Calculated properties

HSE06 ΔSCF on r2SCAN+rVV10 geometries gives an F atom (bonded to C; one of 2 alike) of intact adsorbed CHF3 on bare monoclinic ZrO2(-111) (coverage 0.75 per nm²) (remark: its lab check passed, but had no case like this) a F 1s core ionization energy (relative to the vacuum level of the surface with no adsorbate, calibrated using one experimental peak) of 694.11 eV. r2SCAN+rVV10 gives a neutral N atom on Si's site in biaxially strained H-passivated Si(001)-2×1 (ε = −3.0%) (2.22 nm² cell) (remark: this method missed its lab check; includes a rearrangement of the surface) a segregation energy from the ninth atomic layer to the top atomic layer (negative if favourable) of -0.65 eV, a third-layer between-row segregation energy relative to the ninth layer, negative if favourable of 0.26 eV, an E(layer 3, under a dimer row) − E(layer 9), negative if favorable of -0.58 eV, an E_seg from layer 9 to layer 4 between dimer rows, negative if favourable of 0.14 eV, an E(layer 4, under a dimer row) − E(layer 9), negative if favorable of -0.29 eV and an E_seg (9th → 6th atomic layer), negative when favorable of 0.02 eV. binary-encounter-Bethe (BEB) theory on G0W0 levels//ωB97X-D3(BJ) gives gaseous TiF4(OMe2) (name: (dimethyl ether)tetrafluorotitanium) (remark: not checked against measurements) a total ionization cross section at an incident electron energy of 100 eV of 15.2 Å², a total ionization cross section at an incident electron energy of 200 eV of 13.4 Å², a total ionization cross section at an incident electron energy of 500 eV of 8.62 Å² and a total ionization cross section at an incident electron energy of 1000 eV of 5.43 Å². r2SCAN+rVV10 gives erbium-doped HfO2, antipolar orthorhombic phase (Pbca), 6.25% of cation sites doped, 1.56% of oxygen sites vacant as compensation (clamped to the polar phase's (111) plane at -2% biaxial strain, in its own lowest orientation, one quasi-random Hf30Er2O63 cell) a unit-cell volume per cation site of 32.55 Å3 and a mean biaxial stress (tension positive) of -8.1 GPa. r²SCAN predicts that an O atom (bonded to 3 Ga and 1 Zn; to 2 Ga and 1 Zn without the defect; 2.22 Å from the defect) at an O vacancy holding one H (charge +1; as H on metal; the missing O was bonded to 3 Ga; nearest metals Ga at 1.6 Å, Ga at 1.9 Å, Ga at 2.3 Å, Ga at 3.2 Å and Ga at 3.6 Å) in amorphous Ga-Zn oxide (Ga:Zn = 5:1) (remark: not checked against measurements; a learned potential made the glass; includes a lasting rearrangement of the glass; without the cell's charged background, about 0.2 eV higher per unit of positive charge; with the core hole its sign may differ) has an initial-state ΔBE(O 1s) vs. the O mean in the defect-free film of 0.17 eV and an O 1s binding energy shift in the initial-state approximation, relative to the same atom without the defect of 0.60 eV. r2SCAN+rVV10 predicts that antipolar orthorhombic (Pbca) ZrO2 with Ce on 12.5% of the cation sites (clamped to the polar phase's (111) plane at 0% biaxial strain, in its own lowest orientation, one quasi-random Zr28Ce4O64 cell) (remark: not checked against measurements) has an energy difference from the polar Pca2_1 film, E − E_film(Pca2_1) of -3.6 meV per formula unit. B3LYP-D4/C-PCM predicts that the first intermediate in the aqueous cleavage of the Si-N bond of Si(OH)F2-NHSiH3 (a cluster model of silicon nitride) by HO2⁻ (keeping its O-O bond) (3 further explicit waters, etchant at 1 mol/L, associative path; at this point: adduct) has an internuclear distance of the scissile Si–N bond to the leaving group of 1.748 angstrom. HSE06 ΔSCF on r2SCAN+rVV10 geometries gives a surface Hf atom (bonded to 4 O and 2 F, and to Br of the adsorbate; 1.1 Å below the adsorbate-free surface's top heavy atom) beside intact adsorbed HBr on fluorinated monoclinic HfO2(001) surface with 7.6 bridging F atoms per nm² (coverage 0.95 per nm²) (remark: its lab check passed, but had no case like this; one of several forms of this termination; the surface is metastable, as it has a lower form; at best metastable, as a reacted form is lower; less sure for a transition metal in a compound) an EB(Hf 4f7/2) − EB(substrate Hf 4f7/2) of 0.20 eV. r2SCAN+rVV10 predicts that Zn/Hf co-doped zinc-blende Al0.75Sc0.25N (8.33% Zn and 8.33% Hf, as fractions of cation sites) (stress-free, one quasi-random Al28Sc12Hf4Zn4N48 cell) has a mean Al charge state from Bader partitioning, positive for electron loss of 2.48 e, a mean Sc charge state from Bader partitioning, positive for electron loss of 1.87 e, a mean Zn charge state from Bader partitioning, positive for electron loss of 1.05 e, a mean Hf charge state from Bader partitioning, positive for electron loss of 2.28 e and a mean N charge state from Bader partitioning, positive for electron loss of -2.19 e. r²SCAN predicts that a C–Mg defect pair (C_Si–Mg_Si) in β-trisilicon tetranitride (in its lowest form at each charge) (remark: not checked against measurements) has an acceptor ionization energy (−/0) of 1.12 eV, a pressure coefficient of ε(0/-1) − EV of 17 meV/GPa and a pressure coefficient of EC − ε(0/-1) of -2 meV/GPa. r2SCAN+rVV10//rev-vdW-DF2 gives SiH2I2 adsorbed on Si-terminated PtSi(011) (axes b < a < c) precovered with 5.1 F per nm² (1.58 nm² cell) (remark: the same calculation in rev-vdW-DF2 missed its lab check on clean surfaces; it may split as it lands; it binds differently on the clean surface) a change in adsorption energy relative to the clean surface (positive = weaker binding) of 0.11 eV. ωB97M-V/SMD//B3LYP-D4 predicts that the combined attack of H3PO4(aq) and H3O⁺(aq) that cleaves the Si–N bond in silicon nitride modeled as the cluster SiF3-N(SiH3)2 (3 further explicit waters, etchant at 1 mol/L, its parts already together, associative path) (remark: this method missed its lab check; the change with temperature is unreliable; ωB97M-V's Si-N barriers are far below those from measured etch rates) has a Δ‡G at 80 °C (greatest increase from the reactants or any preceding local minimum) of 55.7 kJ/mol, a log10 of the reaction rate per bond in 1/s from the Eyring equation at 80 °C with the preassociated etchant complex at 1 M of 4.6, a Δ‡G at 160 °C (greatest increase from the reactants or any preceding local minimum) of 73.1 kJ/mol and a log10 of the reaction rate per bond in 1/s from the Eyring equation at 160 °C with the preassociated etchant complex at 1 M of 4.1. GGA-PBEsol gives the band of the antisymmetric Ga-N stretch of NH bonded to three Ga (mixed with the Ga-N stretch of NH2 bonded to Ga; 11 modes per cell) on GaN(10-10) with all Ga on-top sites singly occupied by NH2 and all N on-top sites by H (1.0 nm² cell) (remark: less sure, as it couples to atoms that were held) an intensity-weighted average harmonic wavenumber of 567 cm^-1. DD-r2SCAN predicts that W on In's site next to a vacancy of Ga in InGaZnO4 (P2/m) (with its cations ordered, on the In site with 6 O neighbours at a mean 2.19 Å, net spin 0 μB at charge 0 and 1 μB at charge -1, in a metastable form at charge 0) (remark: the same atoms are lower as another defect) has an acceptor ionization energy (−/0) of 3.29 eV and a (−/0) thermodynamic transition level below the conduction band edge of 0.79 eV. HSE06 predicts that a Zn–Zr defect pair (Zn_Al–Zr_Al) in aluminium nitride (charge -1, spin 1/2, about Cs symmetry, nucleus: Al with 4 N at 1.84 to 1.90 Å, 3.26 Å from the atom with the most spin, mean of 2 alike) (remark: the isotropic part lacks core polarization) has an isotropic component of the aluminum-27 hyperfine interaction of 14.0 MHz and a b(²⁷Al) = (A∥ − A_iso)/2 of 1.17 MHz. HSE06 gives a Ga–vacancy defect pair (Ga_Ti–V_O) in rutile titanium(IV) oxide (P42/mnm, #136) (charge 0, spin 1/2, about C1 symmetry, nucleus: Ti with 6 O at 1.84 to 2.06 Å, 2.82 Å from the atom with the most spin) (remark: hardly checked against measurements for such a metal; the defect's images may have set the spin's place; much of the isotropic part may be the PAW potential's error; the orbital term is left out, and may be large) a ⁴⁷Ti hyperfine matrix eigenvalue with the smallest absolute value of 0.40 MHz, a principal value of A(⁴⁷Ti) with the second-largest magnitude of 2.90 MHz, a principal value of A(⁴⁷Ti) with the largest magnitude of 5.30 MHz and an a_iso^core(⁴⁷Ti) of 5.44 MHz. PBEsol on r2SCAN+rVV10 geometries predicts that a shorted capacitor of polar (Pca21) Hf0.5Zr0.5O2 (001) between Si-ended CoSi2(001) electrodes (8 cation planes thick, ordered alloy, fluorite-type CoSi2 strained to fit the film, abrupt single-domain model, polarization counted from cubic fluorite, with 1/2 O added and 1/2 H added for each outermost cation at its top interface, polarized toward the top interface) (remark: not checked against measurements; the electrode is strained by up to 5.1%; an electrode reconstructed; electrons in the film probably pin an interface's barrier) has a top-contact Schottky barrier for electrons minus that of the stoichiometric contact of -0.92 eV. BEEF-vdW on rescaled rev-vdW-DF2 geometries predicts that an interstitial hydrogen impurity just beneath the (111) face of platinum (2.1 H atoms/nm², most stable site 2.15 to 4.3 Å deep) has a ΔE_abs for ½ H2(g) → H(abs) (exothermic negative) of 0.73 eV. r2SCAN+rVV10 gives the band of the O-H stretch of OH bonded to three Mo (one mode per cell) at the reacting site before the step OH* → O* + H* (earlier: OH is adsorbed alone) on pristine Mo(110) (1.1 nm² cell) (remark: such values missed their lab check in r2SCAN+rVV10) a wave number (harmonic) of 3749 cm^-1, a fundamental frequency in the Morse oscillator model of 3549 cm^-1 and an ω_harm (D in place of H) of 2731 cm^-1. r²SCAN gives the Al_Si substitution in amorphous HfO2 and amorphous SiO2 stacked between TiN(001) electrodes with 1.7 more O atoms per nm² (2.9 Å from the electrode's outer plane at interface 2 (with the amorphous SiO2), at a site bonded to 4 O, 8.6×10¹³ per cm²) (remark: one site in one model; only its sign was checked against measurements) a change in the barrier to electrons at the gate electrode (positive when the effective work function goes up) of 0.47 eV. r2SCAN molecular dynamics predicts that the recoil ejection of Si from the surface of Si(100)-(2×1) with one NH2 and one H on each dimer, all NH2 on the same side of the dimer row (kick along the outward normal to the Si atom, which has 4 Si-Si bonds to the surface and lies 3.49 Å below the highest atom, 1.18 nm² cell at 0 K) (remark: this method missed its lab check on differences between elements' cohesive energies; it passes close to another atom; from the kinematics of one elastic head-on hit from behind, so not a sputtering threshold) has an E_min for He ions to deliver the threshold recoil of 29.3 eV, an E_min for Ne ions to deliver the threshold recoil of 13.2 eV, an E_min for Ar ions to deliver the threshold recoil of 13.2 eV, an E_min for Kr ions to deliver the threshold recoil of 17.0 eV, an E_min for Xe ions to deliver the threshold recoil of 22.1 eV and a lowest primary electron energy able to impart the threshold recoil of 144 keV. PBEsol ΔSCF on r2SCAN+rVV10 geometries predicts that a Cl atom (in Cl3Si; bonded to Si; one of 2 alike) of the adsorbed product of the step SiCl3* → SiCl2* + Cl* (earlier: Si2Cl6 dissociates at its bond to SiCl3; SiCl3 = trichlorosilyl) on bare wurtzite ZnO(10-10) (coverage 0.75 per nm²) (remark: its lab check passed, but had no case like this; the product may have lower forms) has a Cl 2p3/2 core ionization energy (relative to the vacuum level of the surface with no adsorbate, calibrated using one experimental peak) of 204.34 eV. r2SCAN-D4//ωB97X-D3(BJ) predicts that the gas-phase ligand exchange Rh(CH2CHCH2)3 + Al(N(CH3)2)3 → Rh(CH2CHCH2)2(N(CH3)2) + Al(CH2CHCH2)(N(CH3)2)2 (remark: not checked against measurements) has a ΔHr(T = 298 K) of 141.7 kJ/mol. r²SCAN gives interstitial Co in amorphous TiSi2O6 (mean over cells' lowest sites) (remark: not checked against measurements; a learned potential made the glass; charge or spin leaves the guest in some cells) a (+/2+) thermodynamic transition level above the valence band edge of 2.37 eV and a (0/+) thermodynamic transition level above the valence band edge of 3.20 eV. r2SCAN+rVV10 gives the band of the O-H stretch of hydrogen-bonded OH bonded to Si (one mode per cell) at the reacting site after the step Zr-O-H* + HfCl4 → Zr-O-HfCl3* + HCl (earlier: ZrCl4 binds at O-H and loses Cl as HCl, then H2O replaces the grafted group's Cl with OH, releasing HCl (three times)) on α-cristobalite SiO2(101) with 4.9 single silanols per nm² (1.6 nm² cell) (remark: not checked against measurements; the product may have lower forms) an infrared intensity I⊥ (per cell, field perpendicular to the surface plane) of 130 km/mol. r2SCAN+rVV10 gives polar Pca2₁ Hf0.5Zr0.5O2 with cation-site fractions of 3.12% Y and 3.12% P (stress-free, one quasi-random Hf15Zr15YPO64 cell) a unit-cell volume per cation site of 33.77 Å3 and an average anion off-centring along the polar direction, relative to the fluorite sites of 0.258 angstrom. HSE06-D3(BJ)//r2SCAN+rVV10 with a CCSD(T) cluster correction predicts that the reaction I* + H* → HI(g) (recombinative desorption) at two bonded surface atoms (Ge-I and Ge-H) on Ge(110) surface with its remaining dangling bonds terminated by H (1.36 nm² cell) (remark: r2SCAN+rVV10 missed its lab check on barriers) has an activation energy barrier (Ea) of 2.10 eV, a reverse barrier from the adsorbed products of 0.05 eV and an overall activation energy, largest rise from any state to a later one, with desorption included of 2.50 eV. r²SCAN gives a Ga atom (with a share of the trapped electrons; neighbours O at 1.87, 1.89 and 1.90 Å; nearest metal Ga at 2.63 Å; 1.45 Å from the defect) at an O vacancy (charge 0; the missing O was bonded to 3 Ga; nearest metals Ga at 1.4 Å, Ga at 1.6 Å, Ga at 2.0 Å, Zn at 3.4 Å and Ga at 3.5 Å) in amorphous Ga-Zn mixed oxide with a molar Ga-to-Zn ratio of 2:1 (remark: a learned potential made the glass) a sphere-projected s population difference for the same atom (defective minus defect-free) of 0.07. rev-vdW-DF2 gives Ir(CH2CHCHCH2) on Ir(100) a net Bader charge of the adsorbate of -0.02 e, a work function change upon adsorption at one adsorbate per 1.19 nm² of -0.92 eV and a highest unscaled harmonic adsorbate frequency ω_max of 3081 cm^-1. transition-state theory on r2SCAN+rVV10 predicts that the reaction O-AlEt2* + O3 → O-AlEt(CH2CH2-OOOH)* (oxidant's insertion; following O-H* + AlEt3 → O-AlEt2* + C2H6; the grafted Al is bonded to one O and one OH of the surface) on hydroxylated α-Al2O3(0001), with 15.3 bridging OH per nm² (1.37 nm² cell) (remark: not checked against measurements; a barrierless path may exist; a lower path may exist; its electronic state is in doubt; one determinant describes ozone poorly) has a log10(k/s⁻¹) from the adsorbed state at 100 °C of 10.6, a log10(k/s⁻¹) from the adsorbed state at 200 °C of 10.9, a log10(k/s⁻¹) from the adsorbed state at 300 °C of 11.0 and a log10(k/s⁻¹) from the adsorbed state at 400 °C of 11.2. TASK predicts that interstitial-type O defect near the boundary of non-crystalline HfO2 on non-crystalline InGaZnO4 (0.8 Å into the amorphous HfO2 from interface 2, bonded to 1 Hf + 1 In + 1 O at charge 0, bonded to 3 Hf + 1 In at charge -2) (remark: one site in one model; shallow levels aren't counted) has an equilibrium charge state for EF = E_VBM of a-InGaZnO4 of 0.00 e and a stable defect charge for the Fermi level at the bottom of the conduction band of amorphous InGaZnO4 of -2 e. r²SCAN gives an O atom (neighbours Ga at 1.87 Å (which has 3 O), Zn at 1.88 Å (3 O), Zn at 2.10 Å (4 O), Zn at 2.23 Å (4 O); 4.03 Å from the defect) at an O vacancy holding one H (charge 0; as H on metal; the missing O was bonded to 2 Ga and 2 Zn; nearest metals Zn at 2.0 Å, Zn at 2.1 Å, Ga at 2.1 Å, Ga at 2.3 Å and Zn at 3.1 Å) in amorphous In-Ga-Zn-O (In:Ga:Zn = 1:3:6) (remark: not checked against measurements; a learned potential made the glass; this form is never the stable one in HSE06) a ¹⁷O Fermi contact term of -36.7 MHz, a ¹⁷O hyperfine tensor eigenvalue closest to zero of -23.8 MHz, an intermediate-magnitude ¹⁷O A-tensor principal component of -24.0 MHz and a largest-magnitude principal component of the oxygen-17 hyperfine interaction of -62.3 MHz.